Formula, Space group, Theory, Average distance between V and its 8 nearest neighbours [Å]
Mo4W4VNb3Ta4, Amm2, DFT-r2SCAN, 2.749